Calculations on Zn on Ti's site in anatase TiO2 (space group I41/amd) (net spin 1 μB at charge +1 and 0 μB at charge 0) with HSE06 (remark: the same atoms are lower as another defect; from an extrapolated curve; such barriers missed their lab check, and real ones can be far lower) yield a ΔEb for e⁻ capture (Marcus), initial charge state +1 of 0.33 eV. Calculations on gaseous SiMe3(nBu) (name: butyltrimethylsilane) with binary-encounter-Bethe (BEB) theory on G0W0 levels//ωB97X-D3(BJ) (remark: not checked against measurements) yield a total cross section for ionization by electron impact at 100 eV of 24.2 Å², a total cross section for ionization by electron impact at 200 eV of 18.8 Å², a total cross section for ionization by electron impact at 500 eV of 10.8 Å² and a total cross section for ionization by electron impact at 1000 eV of 6.48 Å². With PBE0-D3(BJ)//ωB97X-D3(BJ), we obtain for the reaction of BCl2I with HI to form BClI2 and HCl in the gas phase a ΔHr(T = 298 K) of 24.0 kJ mol⁻¹. With PBEsol on rescaled r2SCAN geometries, we obtain for an isolated [2-1-10] nanowire with a diameter of 1.07 nm, made of TaSi2 (space group P6_222) (modeled as a periodic Ta10Si20 cell of 30 atoms) (remark: not checked against measurements; partly reconstructed from the ideal cut) an excess energy with respect to bulk at 0 K of 0.873 eV/atom and an energy relative to bulk, normalised to the nominal surface area (T = 0 K) of 2.62 J m-2.